[r²SCAN] monoclinic hafnia (P2_1/c, No. 14), substitutional C impurity at the O site next to a substitutional Sn impurity at the Hf site, on the O site with 3 Hf neighbours at a mean 2.08 Å, net spin 0 μB at charge +2 and 1 μB at charge +1, in a metastable form at charge +2 (remark: one charge is never the lowest (negative U); this method missed its lab check): double donor level (2+/+) above Ev = 1.52 eV, double donor level (2+/+) below Ec = 3.06 eV